When Cd on In's site next to N on P's site in zinc-blende InP in F-43m (charge -1, C3v symmetry) is calculated with PBEsol at r²SCAN's lattice, the average N–In bond length (3 bonds of the defect N, 64-site supercell, single k-point) is 2.209 Å.